Calculated properties

ordered MgIn<sub>4.5</sub>Ga<sub>0.5</sub> (P4/mmm), neutral In interstitial (In<sub>i</sub>), 24-atom supercell, referenced to the pure elements by HSE (remark: doubtful: it includes the strain energy of another functional's geometry) => E<sub>f</sub> 0.52 eV
In<sub>2</sub>Au<sub>3</sub>Pd (C2/m), Cd replacing Au (Cd<sub>Au</sub>) (next to 8 Au, 3 In and 1 Pd), sublattice concentration 1/18 by r²SCAN => N(E) within ~0.4 eV of E<sub>F</sub> 0.298 states/eV per atom
Au<sub>2</sub>MnMg (Fm-3m), (1 1 0) surface, d<sub>slab</sub> = 9.0 Å by r²SCAN => specific surface energy 1.03 J/m²
Cd<sub>2</sub>Zn<sub>6</sub>SeTe<sub>7</sub> (Pmm2) by Stillinger-Weber (force field) => transverse sound velocity v<sub>t</sub> of the polycrystalline aggregate 2.047 km/s, Debye characteristic temperature from elastic data 222.4 K